First-principles data

Formula  Symmetry  System  Theory  Remark  Result
reaction CH3* → CH2* + H* on Al-terminated RuAl(100) precovered with 7.4 CH3 per nm²  -  A = 1.07 nm²  optB88-vdW//rev-vdW-DF2  not checked against measurements; the layer rearranges into a higher form than its reference, and a lower one may exist  Δ_rE for separately adsorbed species 0.53 eV
monoclinic ZrO2(010) between TiN(001) electrodes with 5.5 more O per nm²  -  added C atom (bonded to 1 N at 1.34 Å, 2 Ti at 1.94 to 2.11 Å and 1 Zr at 2.38 Å; 0.8 Å outside the electrode's outer plane) at C on O's site (0.8 Å outside the electrode's outer plane) in a stack  r²SCAN ΔSCF  atoms' shifts narrowly missed their lab check; one small model of the interface; includes a wider rearrangement of the stack; atoms move off their sites; the oxide's binding energies are probably too high  C 1s core-level binding energy referenced to E_F and calibrated against one experimental peak 282.52 eV
monoclinic zirconia  P21/c  Zr-site Nb  r2SCAN  -  Bader charge of the Nb atom in charge state +1 2.88 e; Bader charge of the Nb atom in charge state 0 2.53 e; Bader charge of the Nb atom in charge state -1 2.16 e
O adatom on Rh(111) precovered with 5.7 CO per nm²  -  A = 1.57 nm²  rev-vdW-DF2  -  smallest bond length between O of the adsorbate and Rh of the surface 1.98 Å
4H-silicon carbide  -  complex of interstitial H and the Si vacancy, 4H polytype, charge -2, C1 but nearly Cs symmetry, local vibrational mode: the 2nd highest of 3, a bend or wag of H across its bond to C  r2SCAN  -  isotopic shift Δω in the harmonic approximation (¹³C relative to ¹²C at a site 1.10 Å from the H of the defect) -6.8 cm-1
aqueous HF/acetic acid etch step that breaks the Si-O bond of the SiO2 model cluster Si(OSiH3)2F-OSiH3  -  extra explicit H2O: 3, etchant: 1 mol/L, preassociated, mechanism: associative  PBE0-D3(BJ)/SMD//B3LYP-D4  this method missed its lab check  largest free energy barrier at 25 °C measured from the reactants or any preceding minimum 52.3 kJ mol⁻¹; base-10 logarithm of the per-bond Eyring rate in s⁻¹ at 25 °C and a pre-associated etchant concentration of 1 mol L⁻¹ 3.6
gas-phase ligand exchange Cu(hfac)(vtms) + AlH3 → CuH(vtms) + AlH2(hfac)  -  hfac: hexafluoroacetylacetonate, vtms: vinyltrimethylsilane, SiC5H12  ωB97M-V//ωB97X-D3(BJ)  not checked against measurements  H(TS) − ΣH(isolated starting reactants) at 298 K for step 2 of 2 on the singlet path -135.0 kJ mol⁻¹
clean NiSi(010) (Pnma setting, b the shortest axis)  -  Hf atom (bonded to 4 Cl, and to 2 Ni and Si of the surface) of intact adsorbed HfCl4, θ = 0.89 nm⁻²  r²SCAN+rVV10  the thin slab distorts; the surface is metastable, as it has a lower form  smallest bonded Hf–Cl distance 2.33 Å; max. Hf-Cl bond distance 2.61 Å; shortest adsorbate–surface Hf–Ni distance 2.43 Å; longest Hf–Ni bond length to the surface 3.07 Å; d(Hf–Si_surf) 3.08 Å; vertical position with respect to the top non-H surface atom prior to adsorption 2.2 Å
amorphous phase of In-Ga-Zn-O with 4:1:1 cation stoichiometry  -  In atom (bonded to 5 O; 3.51 Å from the defect) at an O vacancy (charge 0; the missing O was bonded to 2 In, 1 Ga and 1 Zn; nearest metals Ga at 1.3 Å, In at 2.0 Å, In at 2.4 Å, Zn at 2.5 Å and In at 3.5 Å)  r2SCAN  such values missed their lab check, which had only other elements; a learned potential made the glass  ¹¹⁵In NMR quadrupolar coupling parameter C_Q -189 MHz; electric-field-gradient (EFG) asymmetry η 0.52
aqueous conversion of [Zn(NO2)(H2O)4]⁺ (distorted octahedral, singlet, ligand bound by 2 O) to [Zn(NO2)(H2O)5]⁺ (octahedral, singlet, ligand bound by 1 N)  -  balanced by liquid water; ligand, in any protonation state: nitrite  LC-ωPBE-D3(BJ)/SMD//B3LYP-D4 with no outer waters  not checked against measurements  ΔG⦵ at 25 °C 16.2 kJ mol⁻¹
baddeleyite-type hafnium oxide  -  Hf-site Nb, net charge +1 e  HSE06  -  on-site force constant of Nb along the softest direction 29.1 eV/Å²; intermediate principal on-site spring constant k_mid of niobium 29.4 eV/Å²; on-site force constant of Nb along the stiffest direction 30.8 eV/Å²
anatase (titanium dioxide)  -  Ti-site Sn, charge 0, atom: O with 2 Ti at 1.96 Å and 1 Sn at 2.06 Å, 2.1 Å from the defect  r²SCAN ΔSCF  such values missed their lab check  O 1s core-level shift (CLS) referenced to the ideal bulk crystal -0.01 eV; O 1s initial-state CLS vs. defect-free bulk -0.14 eV; core-hole screening component of the oxygen 1s XPS chemical shift vs. the defect-free crystal 0.13 eV
isolated neutral Ga–As atom pair  -  lowest state found, V(r)/(Z_1Z_2e²/4πε_0r)  scalar-relativistic r²SCAN  not checked against measurements  V(r)/[Z₁Z₂e²/(4πε₀r)] at a separation of 0.6 Å 0.0366; V(r)/[Z₁Z₂e²/(4πε₀r)] at a separation of 0.7 Å 0.0251; V(r)/[Z₁Z₂e²/(4πε₀r)] at a separation of 0.8 Å 0.0162; V(r)/[Z₁Z₂e²/(4πε₀r)] at a separation of 0.9 Å 0.0105; V(r)/[Z₁Z₂e²/(4πε₀r)] at a separation of 1 Å 0.00697; V(r)/[Z₁Z₂e²/(4πε₀r)] at a separation of 1.1 Å 0.00472
ruthenium  P63/mmc  step along [-12-10] on the (10-10) surface, unreconstructed, monatomic height  RPBE on rescaled PBEsol geometries  the same calculation in r2SCAN+rVV10 missed its lab check  isolated-step energy per unit length (extrapolated from terrace widths of 8.5 to 16.9 Å) 76.7 meV/Å
carbon  Fd-3m  recoiling C atom, single 61.6 eV recoil event, 4 C nearest neighbours, 184-atom supercell at 0 K, initial velocity ~3° from [110] and 37° from the vector to one of those neighbours, aimed to miss the C atom 2.5 Å ahead by 0.1 Å  RPBE on r²SCAN geometries  not checked against measurements; run without spin, though a magnetic state lies lower  stored energy E_stored of the displacement damage after structural relaxation 24.89 eV
amorphous Si2N2O substrate exposing 1.7 NH2, 3.4 OH and 3.4 NH sites per square nanometer  -  reaction O-H* + HfCl4 → O-HfCl3* + HCl, at a gas pressure of 10 Pa, in a 1.18 nm² simulation cell  transition-state theory on r²SCAN+rVV10  not checked against measurements; its edge-sharing tetrahedra may be unusually reactive; one patch of a glass that a learned potential made; the adsorbed by-product has given its proton to another atom; the slab has a lower form  Arrhenius desorption energy E_des of the gaseous product, T = 250 °C 0.61 eV; base-10 logarithm of the Arrhenius A factor for release of the gaseous product from the surface, in s⁻¹, at 250 °C 16.2; log10 of the desorption rate constant of the gaseous product in s⁻¹ at 250 °C 10.3
O vacancy near the interface of amorphous SiO2 on monolayer MoS2  -  2.5 Å into the amorphous SiO2 from interface 1, total charge 0, reaction: Si-Si + H2O → Si-OH + H-Si  r²SCAN+rVV10  one path at one site in one model; the reactants have a lower arrangement; not checked against measurements  energy of the reaction-path starting point relative to the neutral site and H2O at infinite separation -0.59 eV
N2O adsorbed on hydroxylated β-Ga2O3(010), with 5.8 terminal OH and 5.8 bridging OH per nm²  -  coverage 0.73 per nm², intact  RPBE-D3//r²SCAN+rVV10  not checked against measurements  ΔE_ads (negative means binding) -0.25 eV
isolated neutral Br–Mo atom pair  -  lowest electronic state found, unrestricted calculation  scalar-relativistic CCSD(T)  unlike r2SCAN's  net number of unpaired spins at a separation of 1 Å 1; net number of unpaired spins at a separation of 1.5 Å 1; net number of unpaired spins at a separation of 1.6 Å 3
reaction TaH* → Ta* + H* on N-terminated ε-TaN(10-11)  -  -  optB88-vdW//rev-vdW-DF2  this method puts whole depositions too far uphill  Δ_rE for separately adsorbed species 0.17 eV
isolated neutral Ni–As atom pair  -  lowest state found, referenced to the free atoms  scalar-relativistic Hartree-Fock  not checked against measurements  interaction energy at a separation of 0.6 Å 813.2 eV; interaction energy at a separation of 0.7 Å 472.5 eV; interaction energy at a separation of 0.8 Å 281.4 eV; interaction energy at a separation of 0.9 Å 169.4 eV; interaction energy at a separation of 1 Å 102.0 eV; interaction energy at a separation of 1.1 Å 62.68 eV
splitting of surface-bound SiH3CH3 into adsorbed SiH2CH3 and one hydrogen adatom on the silicon-terminated (112) face of tetragonal MoSi2 precovered with 14.5 fluorine atoms per square nanometer  -  A = 1.24 nm²  RPBE//rev-vdW-DF2  the surface itself rearranges; the layer has a lower arrangement that the search missed; the layer rearranges into a higher form than its reference, and a lower one may exist; may include a further rebuilding of the surface; the reactant is unbound in this method, so this means little  E_TS − E_IS, with the adsorbed reactant as initial state 1.46 eV
amorphous indium-gallium oxide (2:1 In:Ga)  -  In atom (neighbours O at 2.02, 2.09, 2.10, 2.19 and 2.29 Å; nearest metal In at 3.22 Å; 2.44 Å from the defect) at an O vacancy (charge +2; the missing O was bonded to 1 In and 2 Ga; nearest metals Ga at 2.1 Å, In at 2.4 Å, Ga at 2.6 Å, In at 3.3 Å and In at 3.3 Å)  r²SCAN ΔSCF  not checked against measurements; a learned potential made the glass; without the cell's charged background, about 0.2 eV higher per unit of positive charge  In 3d chemical shift in binding energy, referenced to the average of all In sites in the defect-free film 0.09 eV
h-Al2Ti  -  in the setting with a < b  r²SCAN+SOC  not checked against measurements  G/A (ballistic) across (111) 0.417 ×10¹⁵ S/m²; orientation-averaged ballistic conductance per unit area 0.399 ×10¹⁵ S/m²